{"compound": "ordered Rb1.75Li0.25Pb2O3", "space_group": "P1", "system": "V_Pb^0, Pb-rich", "method": "r2SCAN meta-GGA", "energy of formation [eV]": 3.15}
{"compound": "Ca2PbHfSi2O10", "space_group": "P-1", "system": "V_O^0, O-rich", "method": "r2SCAN meta-GGA", "energy of formation [eV]": 2.11}
{"compound": "Sr3SnSeS3", "space_group": "Pmn21", "system": "V_Se^0, Se-rich", "method": "r2SCAN meta-GGA", "energy of formation [eV]": 2.17}
{"compound": "LaCu3Ga2Rh2O12", "space_group": "Pn-3", "system": "neutral Cu vacancy, Cu-rich", "method": "r2SCAN meta-GGA", "energy of formation [eV]": 4.00}
{"compound": "Sc2AlN", "space_group": "C2/c", "system": "V_N^0, N-rich", "method": "r2SCAN meta-GGA", "energy of formation [eV]": 4.86}
{"compound": "CrHf2N4", "space_group": "Pnma", "system": "V_N^0, N-rich", "method": "r2SCAN meta-GGA", "energy of formation [eV]": 0.19}
{"compound": "Li2UN2", "space_group": "P-3m1", "system": "V_N^0, N-rich", "method": "r²SCAN+D4", "energy of formation [eV]": 4.35}
{"compound": "K5TlBi4Se2S8", "space_group": "R-3m", "system": "V_Bi^0, Bi-rich", "method": "r²SCAN+rVV10", "energy of formation [eV]": 3.98}
{"compound": "CuSc7O12", "space_group": "R3", "system": "V_O^0, O-rich", "method": "r2SCAN meta-GGA", "energy of formation [eV]": 2.05}
{"compound": "TiIrO4", "space_group": "Pc", "system": "V_O^0, O-rich", "method": "r2SCAN meta-GGA", "energy of formation [eV]": 3.52}
{"compound": "Ba6Cd2As2S5", "space_group": "R-3m", "system": "V_S^0, S-rich", "method": "r2SCAN meta-GGA", "energy of formation [eV]": 4.83}
{"compound": "TiVInC", "space_group": "P63mc", "system": "Va_C^0, C-rich", "method": "r2SCAN meta-GGA", "energy of formation [eV]": 3.11}
{"compound": "Mg5PdCd4Si10P20", "space_group": "I-4", "system": "V_Mg^0, Mg-rich", "method": "r2SCAN meta-GGA", "energy of formation [eV]": 2.22}
{"compound": "L12 MnPt3", "space_group": "Pm-3m", "system": "V_Mn^0, Mn-rich", "method": "r2SCAN meta-GGA", "energy of formation [eV]": 2.85}
{"compound": "Nb3Sn", "space_group": "P4/mmm", "system": "V_Nb^0, Nb-rich", "method": "r2SCAN meta-GGA", "energy of formation [eV]": -0.57}
{"compound": "MgSc4ZrN6", "space_group": "C2/m", "system": "V_N^0, N-rich", "method": "r2SCAN meta-GGA", "energy of formation [eV]": 3.40}